DFT results

* zinc-blende GaP (F-43m), O on P's site next to S on P's site, charge +1, spin 1/2, about Cs symmetry, nucleus: P with 4 Ga at 2.34 to 2.37 Å, 6.03 Å from the atom with the most spin: HSE06 (remark: this charge is never the stable one; the isotropic part lacks core polarization) isotropic ³¹P hyperfine coupling a 21.2 MHz, axial ³¹P hyperfine coupling b (A∥ = a + 2b) 4.06 MHz